{"formula": "heavily Mo-doped ZnO (P6₃mc) at a doping level of 8.8×10²⁰ cm⁻³ (2.08% of Zn replaced)", "case": "periodic dopants in the neutral charge state, lattice vectors of the r2SCAN-relaxed undoped host, spin-orbit effects omitted", "xc": "TASK on r2SCAN geometries", "remark": "not checked against measurements", "Fermi energy measured from the bottom of the conduction band in the dopant-free host with as many added electrons and a uniform neutralizing background [eV]": 1.419}
{"formula": "gaseous InH2I", "xc": "PBE0-D3(BJ)", "electric dipole moment [D]": 2.31, "E_HOMO [eV]": -7.32, "calculated E_gap (HOMO-LUMO) [eV]": 5.22, "zero-point energy (ZPE) [kJ/mol]": 32.2, "absolute entropy at 298 K (standard state) [J/(mol K)]": 295, "harmonic IR peak position of the most intense band [cm^-1]": 567}
{"formula": "the gas-phase ion-pair formation e⁻ + SiH2Et2 → SiH2Et⁻ + C2H5⁺ + e⁻", "xc": "PBE0-D3(BJ)//ωB97X-D3(BJ)", "remark": "not checked against measurements", "thermodynamic threshold (T = 0 K) [eV]": 10.53}
{"formula": "the reaction NH* → H* + N* on Mo(110) precovered with 7.1 NH per nm²", "case": "1.12 nm² cell", "xc": "optB88-vdW//rev-vdW-DF2", "remark": "not checked against measurements; the layer rearranges into a higher form than its reference, and a lower one may exist; the layer has a lower arrangement that the search missed; the search may have missed a lower arrangement of the layer", "ΔE of reaction with adsorbates at infinite separation [eV]": -0.25}